First-principles data

amorphous SiO2 with 4.1 OH per nm², reaction O-[C3H9Si]* + RuCp2 → O-Ru(C5H5)* + [C3H9Si]C5H5 (RuCp2 = bis(cyclopentadienyl)ruthenium) at a full inhibitor layer of (dimethylamino)trimethylsilane (bound by SiMe3(NMe2) + H* → SiC3H9* + C2H7N; 2.8 per nm²), 1.45 nm² cell
functional: rev-vdW-DF2//r2SCAN+rVV10
remark: not checked against measurements; a higher saddle may lie on the way; one patch of a glass that a learned potential made; the slab has a lower form
ΔE_TS (vs. separated reactants): 3.63 eV
activation energy from the adsorbed state: 4.08 eV

clean ruthenium (0001) surface, reaction [C4H9S]* + HfCp(NMe2)3 → NMe2* + [C4H9S]Hf(C5H5)(NMe2)2 (HfCp(NMe2)3 = (cyclopentadienyl)tris(dimethylamido)hafnium) at a full inhibitor layer of butanethiol (bound by BuSH → C4H9S* + ½ H2; 5.7 per nm²), cell footprint 1.57 nm²
functional: r2SCAN+rVV10
remark: not checked against measurements; a structure isn't fully relaxed; a surface atom is drawn up, over an unknown barrier; an inhibitor lifts off the surface, over an unknown barrier; from a constrained structure, not a true saddle
ΔE_TS (vs. separated reactants): 5.76 eV
activation energy from the adsorbed state: 6.46 eV

clean tungsten (110) surface, reaction [CHO2]* + MoCl5 → Cl* + [CHO2]MoCl4* at a full inhibitor layer of HCOOH (bound by HCOOH → CHO2* + ½ H2; 7.4 per nm²), cell footprint 1.48 nm²
functional: rev-vdW-DF2//r2SCAN+rVV10
remark: not checked against measurements
ΔE_TS (vs. separated reactants): -0.18 eV
activation energy from the adsorbed state: 1.50 eV
reaction energy from the separated reactants to the adsorbed products: -1.14 eV

amorphous Si3N4 with 4.3 NH2 and 4.3 NH per nm², reaction Mo(CO)6 → Mo(CO)5* + CO at a full inhibitor layer of 2,2,6,6-tetramethyl-3,5-heptanedione (enol) (bound by Hthd + NH2* → C11H19O2* + NH3; 1.7 per nm²), less one molecule per cell,, 1.16 nm² cell
functional: optB88-vdW//r2SCAN+rVV10
remark: not checked against measurements; its edge-sharing tetrahedra may be unusually reactive; one patch of a glass that a learned potential made; the reference layer relaxed to a lower form; the slab has a lower form
ΔE_TS (vs. separated reactants): 0.36 eV
activation energy from the adsorbed state: 1.21 eV
inhibitor-induced shift in transition-state energy (inhibited minus uninhibited surface, each at its best site): -0.07 eV
reaction energy from the separated reactants to the adsorbed products: 0.06 eV
ΔE_r for non-interacting reactants going to non-interacting products: 0.22 eV

amorphous Al2O3 with 7.2 OH per 100 Å² of surface, reaction [C3H4F3S]* + MoCl5 → Cl* + [C3H4F3S]MoCl4 at a full inhibitor layer of CF3C2H4SH (bound by CF3C2H4SH + OH* → C3H4SF3* + H2O; 2.7 per nm²), less one molecule per cell,, cell footprint 1.11 nm²
functional: optB88-vdW//r2SCAN+rVV10
remark: not checked against measurements; from a constrained structure, not a true saddle; one patch of a glass that a learned potential made; the products lie above the transition state; the slab has a lower form
ΔE_TS (vs. separated reactants): -1.52 eV

clean (100)-oriented TiN surface, reaction MoOCl4 → MoOCl3* + Cl* at a full inhibitor layer of butylphosphonic acid (bound by BuPO3H2 → PC4H10O3* + ½ H2; 5.6 per nm²), less one molecule per cell,, cell footprint 1.78 nm²
functional: r2SCAN+rVV10
remark: not checked against measurements; from a constrained structure, not a true saddle; its electronic state is in doubt
ΔE_TS (vs. separated reactants): -1.39 eV
inhibitor-induced shift in transition-state energy (inhibited minus uninhibited surface, each at its best site): 4.07 eV

hydroxylated monoclinic ZrO2(-111), with 4.5 bridging OH per nm², reaction O-H* + HfCl4 → O-HfCl3* + HCl at a full inhibitor layer of bis(dimethylamino)dimethylsilane (bound by SiMe2(NMe2)2 + H* → SiC4H12N* + C2H7N; 2.3 per nm²), 1.33 nm² cell
functional: rev-vdW-DF2//r2SCAN+rVV10
remark: not checked against measurements; a higher saddle may lie on the way; from a constrained structure, not a true saddle; the reference layer relaxed to a lower form; the true top may be higher
ΔE_TS (vs. separated reactants): 2.51 eV
activation energy from the adsorbed state: 2.83 eV
inhibitor-induced shift in transition-state energy (inhibited minus uninhibited surface, each at its best site): 4.47 eV

Cu2O(100) model of the Cu native oxide, with 5.6 bridging OH sites per nm², reaction [C6H6N]* + MoCl5 → Cl* + [C6H6N]MoCl4 at a full inhibitor layer of aniline (bound by aniline + OH* → C6H6N* + H2O; 4.2 per nm²), less one molecule per cell,, cell footprint 1.43 nm²
functional: r2SCAN+rVV10
remark: not checked against measurements; a structure isn't fully relaxed; from a constrained structure, not a true saddle
ΔE_TS (vs. separated reactants): -0.32 eV

amorphous HfO2 with 6.7 OH per 100 Å² of surface, reaction [C5H7O2]* + Ru(EtCp)2 → EtCp* + [C5H7O2]Ru(EtCp)* (Ru(EtCp)2 = bis(ethylcyclopentadienyl)ruthenium) at a full inhibitor layer of acetylacetone (enol) (bound by Hacac + OH* → C5H7O2* + H2O; 3.3 per nm²), cell footprint 1.19 nm²
functional: r2SCAN+rVV10
remark: not checked against measurements; from a constrained structure, not a true saddle; one patch of a glass that a learned potential made
ΔE_TS (vs. separated reactants): 3.80 eV

organosilicate glass (SiCOH) in porous form (methyl:Si = 2:3, cell formula Si27C18O45H54), reaction Si-O + H2O → Si-OH + H-O of one molecule with one Si-O bond, lowest-lying among such bonds considered
functional: r2SCAN+rVV10
remark: barely checked against measurements; the glass is a bond-switching model; probably about 0.2 eV too low, to judge by coupled cluster on molecules
energy of the activated complex relative to the free gas and the bare glass: 0.94 eV

clean copper (111) surface, reaction Ru(EtCp)2 → Ru(EtCp)* + EtCp* (Ru(EtCp)2 = bis(ethylcyclopentadienyl)ruthenium) at a full inhibitor layer of benzotriazole (bound by benzotriazole → C6H4N3* + ½ H2; 4.7 per nm²), cell footprint 1.48 nm²
functional: r2SCAN+rVV10
remark: not checked against measurements; a surface atom is drawn up, over an unknown barrier; from a constrained structure, not a true saddle
ΔE_TS (vs. separated reactants): 4.01 eV
activation energy from the adsorbed state: 4.63 eV
inhibitor-induced shift in transition-state energy (inhibited minus uninhibited surface, each at its best site): 4.15 eV

w-CoO(0001) with a bridging OH density of 5.7 × 10¹⁴ cm⁻² (Co native oxide model), reaction O-H* + Hf(NMe2)4 → O-Hf(NMe2)3* + HNMe2 (Hf(NMe2)4 = tetrakis(dimethylamido)hafnium) at a full inhibitor layer of acetic acid (bound by AcOH + OH* → C2H3O2* + H2O; 5.7 per nm²), less one molecule per cell,, cell footprint 1.40 nm²
functional: HSE06-D3(BJ)//r2SCAN+rVV10
remark: not checked against measurements
ΔE_TS (vs. separated reactants): 0.84 eV
activation energy from the adsorbed state: 1.68 eV
reaction energy from the separated reactants to the adsorbed products: 0.05 eV
ΔE_r for non-interacting reactants going to non-interacting products: -0.40 eV

amorphous TiO2 with 4.1 OH per 100 Å² of surface, reaction O-H* + MoCl5 → O-MoCl4* + HCl at a full inhibitor layer of aniline (bound by aniline + OH* → C6H6N* + H2O; 2.7 per nm²), cell footprint 1.46 nm²
functional: optB88-vdW//r2SCAN+rVV10
remark: not checked against measurements; from a constrained structure, not a true saddle; its electronic state is in doubt; one patch of a glass that a learned potential made; the products lie above the transition state
ΔE_TS (vs. separated reactants): -0.56 eV
inhibitor-induced shift in transition-state energy (inhibited minus uninhibited surface, each at its best site): 0.33 eV

OH-terminated a-WO3 (4.1 OH/nm²) as a model for tungsten native oxide, reaction MoF6 → MoF5* + F*, cell footprint 1.46 nm²
functional: HSE06-D3(BJ)//r2SCAN+rVV10
remark: r2SCAN+rVV10 missed its lab check on barriers; from a constrained structure, not a true saddle; one patch of a glass that a learned potential made
ΔE_TS (vs. separated reactants): -0.61 eV

clean molybdenum (110) surface, reaction MoCl5 → MoCl4* + Cl* at a full inhibitor layer of trimethylamine (bound by NMe3 → C3H8N* + ½ H2; 3.3 per nm²), cell footprint 1.54 nm²
functional: optB88-vdW//r2SCAN+rVV10
remark: not checked against measurements; the inhibitors move aside, over an unknown barrier
ΔE_TS (vs. separated reactants): -3.89 eV
activation energy from the adsorbed state: 0.03 eV
reaction energy from the separated reactants to the adsorbed products: -4.10 eV